First-principles data

[HSE06] near-interface Zn_Al in an a-Al₂O₃/a-InGaZnO₄ stack, a-Al₂O₃ side, 5.0 Å from interface 1, site with 5 O nearest neighbors (remark: one site in one model; the glass itself may hold the carrier; this method missed its lab check): ε(+1/0) − E_VBM, a-InGaZnO₄ = 0.50 eV, E_C − E_t (+1/0, a-InGaZnO₄) = 2.13 eV, ε(+1/0) − E_VBM, a-Al₂O₃ = 0.28 eV, E_C − E_t (+1/0, a-Al₂O₃) = 5.15 eV
[r2SCAN] near-interfacial V_O with a neighboring 2 O → 2 N substitution in the a-SiO₂/a-InGaZnO₄ stack (model 2), a-InGaZnO₄ side of interface 1, d = 3.2 Å (remark: one site in one model; one charge is only metastable; involves a charge at which two N have bonded as N2 or its anion; the defect moves or rebonds away from this site; a nearby site is lower; a lower state of another sort isn't counted; includes a wider rearrangement of the stack; an unsure charge correction; the same calculation in HSE06 missed its lab check): ε(+6/+5) − E_VBM, a-InGaZnO₄ = 3.12 eV
[HSE06] Ga on Hf's site near the interface of amorphous HfO2 on amorphous InGaZnO4, 5.9 Å into the amorphous HfO2 from interface 2, at a site bonded to 7 O (remark: one site in one model; involves a charge at which the stack's own anions bond to each other; this method missed its lab check): ε(+1/-1) − E_VBM, a-InGaZnO₄ = 1.57 eV, E_C − E_t (+1/-1, a-InGaZnO₄) = 1.06 eV, ε(+1/-1) − E_VBM, a-HfO₂ = 1.19 eV, E_C − E_t (+1/-1, a-HfO₂) = 4.36 eV